1. Au atom inserted into amorphous Ta50Si20N30, relaxed from the largest voids, mean over sites: PBEsol on r2SCAN geometries (remark: the same calculation in r2SCAN missed its lab check; a learned potential made the glass; the glass settled further at some sites; other atoms move most in some hops; single hops understate the barrier to diffusion) barrier of the easiest single hop 1.89 eV, solution energy at the easiest hop's saddle (against bulk Au) 2.34 eV
2. CH3C(CH2)C(CH3)CH3 adsorbed on Ru(10-15): rev-vdW-DF2 net Bader charge on the adsorbate -0.30 e, work function change on adsorption (one adsorbate per 1.35 nm²) -0.69 eV, highest harmonic wavenumber of the adsorbate 3065 cm-1